Calculated properties

1. CaB6O10 (P2_1/c, #14): r2SCAN meta-GGA hole effective mass along a direction 2° from [10−1] 7.1 mₑ, hole effective mass along a direction 3° from [101] 17 mₑ, b-axis hole effective mass 28 mₑ
2. FeInGaO4 (Imma): r²SCAN+U effective hole mass along the crystallographic c axis 5.7 mₑ, b-axis hole effective mass 16 mₑ, m*_h,a 32 mₑ
3. CaInBr3 (Cmcm, #63): r²SCAN+rVV10 effective hole mass along the crystallographic c axis 1.2 mₑ, b-axis hole effective mass 2.0 mₑ, m*_h,a 2.1 mₑ
4. KIrZnH6 (P312, #149): r2SCAN meta-GGA hole effective mass in the ab plane 1.1 mₑ, effective hole mass along the crystallographic c axis 3.9 mₑ